Simulation summary

[r2SCAN molecular dynamics] initially bare Cu(111), then modified (added F: 6.1 per nm²), recoil ejection of F from the surface, kick along the outward normal to the F atom, which has 3 F-Cu bonds to the surface and is outermost, 0.66 nm² cell at 0 K, one trajectory after a recoil of 4.32 eV: force pulling the F back (at 8.32 fs) = 2.35 eV/Å, force pulling the F back (at 18.15 fs) = 2.11 eV/Å, force pulling the F back (at 28.29 fs) = 1.54 eV/Å, force pulling the F back (at 43.67 fs) = 0.53 eV/Å, force pulling the F back (at 62.07 fs) = 0.19 eV/Å